Calculated properties

The (101) surface of Nb2Ru3Al (P4/mmm) (11.7 Å thick layer) was studied in HSE06, where its calculated band gap equals 0.00 eV.
The (10-10) surface of YNiSn (P-62m) (6.2 Å film) was studied in GGA-PBEsol, where its electronic DOS in a window of about ±0.2 eV centered on the Fermi energy equals 0.814 states/eV per atom.
Mn substituting for Cu in Ti3Cu2O (P4132) (1 in 8) was studied in r²SCAN, where its spin polarization near the Fermi level equals -4.95 % and its maximum local spin moment equals 3.460 μ_B.
ordered Zn0.5Cd0.5S0.75Se0.25 (Pmm2) was studied in HSE06, where its E_f equals -0.82 eV atom⁻¹.
Neutral antisite Y on the In sublattice (YIn) in Y6RhIn2 (P-62m) (27-atom supercell, referenced to the pure elements) was studied in HSE06 (remark: doubtful: it includes the strain energy of another functional's geometry), where its ΔE_f equals 1.73 eV.
Ga2Al3As5 (Cm) was studied in HSE06, where its shortest nearest-neighbor distance equals 2.458 Å.
Within GGA-PBEsol, the (11-20) surface of Mo3MnAl2C2 (P3m1) (4.4 Å thick layer) is found to have a work function of 4.15 eV.
BaMgAsH (P3m1) was studied in DSH, where its calculated largest energy gap near the Fermi level equals 2.836 eV and its calculated highest occupied to lowest unoccupied eigenvalue gap equals 2.836 eV.